Simulation summary

Task: estimate the r²SCAN+rVV10 result for NbAsSe5 (No. 11).
Answer: shear modulus 20.9 GPa, modulus of elasticity 51.9 GPa, lateral contraction ratio ν 0.24, crystal density 5.83 g/cm³, B 31.5 GPa and universal anisotropy 1.2

Task: estimate the r2SCAN meta-GGA result for TiCoPdSn (I-4m2).
Answer: ρλ along the worst axis 37.0 ×10⁻¹⁶ Ω m² and degree of transport spin polarisation 33 %

Task: estimate the r2SCAN meta-GGA result for Mg2CoRuAs2 (Ibam).
Answer: Bader volume averaged over Mg sites 6.2 Å3, Bader volume averaged over Co sites 13.3 Å3, Bader volume averaged over Ru sites 18.9 Å3 and Bader volume averaged over As sites 26.2 Å3

Q: What does r2SCAN meta-GGA give for Mn3Be2Si4 (No. 15)?
A: The local magnetic moment on Be is -0.04 μ_B.

Task: estimate the r2SCAN meta-GGA result for YFeGe (No. 139).
Answer: absorption cross section per unit volume of a small sphere in water from 400 to 700 nm 17 μm²/μm³ and absorption cross section per unit volume of a small sphere in water from 700 to 1350 nm 6.6 μm²/μm³

Q: What does HSE06 hybrid DFT give for NaScTe4 (No. 125)?
A: The theoretical bandgap energy is 0.3 eV.

Q: What does r²SCAN+rVV10 shifted to the HSE06 gap give for MgSn3Br2Cl6 (C2/m)?
A: The photon energy at which the direct absorption coefficient reaches 1 μm⁻¹ is 2.93 eV, the theoretical optical absorption onset relative to E_g is 0.13 eV, the photon energy at which the direct absorption coefficient reaches 10 μm⁻¹ is 3.35 eV, the 589 nm absorption coefficient due to k-conserving transitions is 0.00 per μm and the η_max of an ideal 0.5 μm thick solar cell (direct transitions only) is 5.1 %.

Q: What does r2SCAN meta-GGA give for Mg2Ni3IrSi4 (P-4m2)?
A: The theoretical fundamental gap including spin–orbit effects is 0.00 eV.

Task: estimate the r2SCAN meta-GGA result for LaAgZn11 (No. 12).
Answer: elastic modulus c46 1.1 GPa

Task: estimate the r2SCAN meta-GGA result for Ti4Ge2CN (No. 164).
Answer: average Bader charge of Ti 1.51 e, average Bader charge of Ge -1.06 e, average Bader charge of C -2.03 e and average Bader charge of N -1.91 e

Q: What does r2SCAN meta-GGA give for CsCl-type iron rhodium?
A: The L* value is 80, the CIELAB a* is -1, the b* is -3 and the metric chroma C*_ab is 3.

Task: estimate the r2SCAN meta-GGA result for Sc8P3Se4 (C2/m).
Answer: V/N 20 A^3/atom

Task: estimate the r²SCAN+rVV10 result for AuAlTe2 (No. 84).
Answer: theoretical bandgap energy 2.0 eV

Q: What does r2SCAN meta-GGA give for Ba4AlNbO8 (No. 14)?
A: The Nb quadrupolar coupling constant C_Q (absolute value) is 26.0 MHz and the highest Nb NQR frequency is 4.19 MHz.

Task: estimate the r2SCAN meta-GGA result for Bi12ZnO20 (I23).
Answer: Bi 6s projected DOS at the Fermi level (states/eV per Bi atom) 0.23, Bi 6p projected DOS at the Fermi level (states/eV per Bi atom) 0.085, Zn 3d projected DOS at the Fermi level (states/eV per Zn atom) 0.087 and O 2p projected DOS at the Fermi level (states/eV per O atom) 0.65

Q: What does r2SCAN meta-GGA give for alpha-bismuth sesquioxide?
A: The number of 6s electrons per bismuth atom in filled states is 1.7, the Bi 6s-band center vs. VBM (occupied states) is -8.34 eV, the number of 6p electrons per bismuth atom in filled states is 1.4, the Bi 6p-band center vs. VBM (occupied states) is -3.52 eV, the number of 2p electrons per oxygen atom in filled states is 5.0 and the O 2p-band center vs. VBM (occupied states) is -2.50 eV.